DFT results

r2SCAN+rVV10 run on clean (110) facet of W, reaction MoF6 → MoF5* + F* at a full inhibitor layer of 3-hexyne (bound by hexyne → C6H9* + ½ H2; 3.4 per nm²), less one molecule per cell,, 1.48 nm² cell (remark: an unconfirmed saddle) finished: reacting Mo···F separation at the transition state = 2.06 Å, reacting Mo···W separation at the transition state = 3.51 Å, reacting F···W separation at the transition state = 3.36 Å
r2SCAN+rVV10 run on TiN(100) (clean surface), reaction MoOF4 → MoOF3* + F* at a full inhibitor layer of acetylacetone (enol) (bound by Hacac → C5H7O2* + ½ H2; 3.4 per nm²), 1.78 nm² cell finished: reacting Mo···F separation at the transition state = 2.59 Å, reacting F···Ti separation at the transition state = 1.98 Å